Computed values

CuGdMg2 (I4/mmm) was studied in MACE-MPA-0 (machine-learned potential), where its Debye temperature ΘD from the average sound velocity equals 198.8 K.
Sn3MgN4 (Pm-3m) was studied in r2SCAN meta-GGA, where its density of electronic states g(E) within roughly 0.2 eV on either side of the Fermi level equals 0.191 states/eV per atom, its Hill-averaged shear modulus GH equals 97.80 GPa, its VRH-averaged elastic modulus E equals 245.7 GPa, its elastic stiffness c11 equals 278.4 GPa, its elastic stiffness c12 equals 112.5 GPa and its elastic stiffness c44 equals 109.2 GPa.
Within DFT (PBEsol), HgB4O7 (Cmcm) is found to have a harmonic average of the effective mass of holes over crystal directions of 1.678 m₀, a Hill-averaged shear modulus GH of 102.5 GPa, a VRH-averaged elastic modulus E of 264.7 GPa, a Voigt-Reuss-Hill Poisson ratio ν_VRH of 0.291 and a polycrystalline longitudinal sound velocity of 7.687 km/s.
ZnLi2Si (F-43m) was studied in mTASK, where its calculated Eg^dir equals 1.696 eV.
NiPtFe4 (P6/mmm) (+2% biaxial (0001) strain at constant perpendicular cell length) was studied in DFT-LDA, where its magnetic moment per atom equals 1.5 Bohr magnetons per atom.
ordered In0.5Ga0.5P (R3m) was studied in r2SCAN meta-GGA, where its mean atomic volume equals 23 Å³ per atom.
MgHgBeS3 (Imm2) was studied in MACE-MPA-0 (machine-learned potential), where its E_f equals -0.8 eV atom⁻¹.
Within DFT (PBEsol), lead zinc tungstate (I4/m) (P = 6 GPa) is found to have a mean atomic volume of 12 Å³ per atom.
Within optPBE-vdW, ordered La2Sn0.5Si0.5Ge2 (P4/m) is found to have a mean atomic volume of 26 Å³ per atom.
ZnLiSeH (R-3m) was studied in PBEsol+D3(BJ) (remark: doubtful: it relaxed to a cell whose proportions differ from the given one's by over 8%), where its harmonic average of the effective mass of holes over crystal directions equals 0.445 m₀.
PtHgF6 (R-3) (-1.6% uniaxial strain along [0001]) was studied in DD-RSH-CAM, where its calculated Eg^dir equals 6.136 eV.
Si4H11NO2Te (Pmn2_1) was studied in r2SCAN+D3(BJ), where its conduction-band effective mass equals 1.16 m₀.
Within rVV10, rock-salt tin telluride (ε = -2.4% along [001], all other strain components zero) is found to have an E(ε) − E(0) of 8.180 meV/atom and a σ_uniaxial (tensile > 0) of -2.987 GPa.
half-Heusler BiNiY (biaxially strained by +2% in the (001) plane) was studied in HSEsol, where its calculated bandgap energy equals 0.2 eV.
Within DFT (PBEsol), K4Na2PBi (P-6m2) (using the K4Na2AsBi cell parameters) is found to have a Hill-averaged shear modulus GH of 8.47 GPa, a VRH-averaged elastic modulus E of 21.15 GPa, an elastic stiffness c11 of 27.09 GPa, an elastic stiffness c12 of 10.99 GPa, an elastic stiffness c13 of 6.27 GPa and an elastic stiffness c33 of 25.45 GPa.
TaVCSe2 (P3m1) was studied in PBEsol+DMFT, where its long-time d-shell moment in the paramagnet (maximum over sites) equals 0.072 Bohr magnetons, its largest instantaneous d-electron local moment equals 1.783 Bohr magnetons and its quasiparticle mass enhancement factor m*/mb equals 1.122.